First-principles data

Calculations on a (1 1 2)-oriented HfTi3Sb2 surface (space group I4mm) with DFT (r2SCAN) yield a γ_surf of 1.35 J m⁻².
With r2SCAN+U, we obtain for the (100) surface of Tl2V3O8 (space group P4bm) an E_ads(H) on an anion of -0.39 eV.
With DFT (r2SCAN), we obtain for the (010) surface of ThCo2Ni3 (space group Cmmm) a r²SCAN adsorption energy of N of -1.63 eV.
With DFT (r2SCAN), we obtain for the (11-20) surface of HgCdS2 (space group P3m1) an Ead (intact H2, r2SCAN) of -0.06 eV.
With r2SCAN+rVV10, we obtain for Y10CoAl3 (space group P63/mmc) (remark: the magnetic order is undecided) a largest atomic magnetic moment of 0.63 Bohr magnetons, a saturation magnetic polarisation Js of 0.04 T, an absolute spin polarisation at the Fermi level of 13 % and a ferromagnetic stabilization energy relative to the lowest competing magnetic order of 4 meV per magnetic atom.
With HSE06 with spin-orbit coupling, we obtain for Tl5Nb2S4Cl9 (space group Immm) a calculated E_gap of 2.41 eV.
With DFT (r2SCAN), we obtain for a (2 3 0)-oriented AgCu2PS4 surface (space group Pmn21) (remark: perhaps lowered by a distortion) a γ_surf of 0.29 J m⁻².
Calculations on a (0 0 1)-oriented AgCuHgSnS4 surface (space group I-4) with DFT (r2SCAN) yield a γ_surf of 0.44 J m⁻².
With r2SCAN+rVV10, we obtain for Mn3FeS6 (space group R-3) a ΔHf of -0.81 eV atom⁻¹.
Calculations on SrMg9Ag2 (space group I41/amd) with DFT (r2SCAN) yield a calculated E_gap of 0.00 eV.
Calculations on CsNdTe2 (space group R-3m) with DD-r2SCANH (remark: 4f levels left out) yield an excess of the smallest direct bandgap over the fundamental bandgap at the DD-r2SCANH level of 0.74 eV.
Calculations on Ba2YBiO6 (space group C2/m) with DFT (r2SCAN) yield a crystal density of 6.99 g/cm³, an energy above the lowest-energy combination of other phases of -92 meV per atom and a cohesive energy (E_coh) of 5.41 eV atom⁻¹.